Calculated properties

According to r2SCAN+rVV10, RbAcVS4 in P2_1/m has an average spin moment per V atom including induced moments of 1 μ_B.

According to r²SCAN, NbCo2Ni in P4/mmm (remark: metallic, and in good metals electrons carry most of the heat) has a ratio of bulk modulus to shear modulus of 1.81, a speed of sound (longitudinal) of 6.58 km/s, a transverse speed of sound of 3.71 km/s, an average sound velocity of 4.13 km/s, a Debye temperature of 538 K and a minimum lattice thermal conductivity κ_min of 1.5 W/(m K).

According to r²SCAN, VCr2Rh9 in P4/mmm has a maximum spin moment within an atomic sphere of 2.86 μ_B.

According to r²SCAN, Ba2PdPtIn4 in Amm2 has a volume per atom of 27.2 Å³/atom.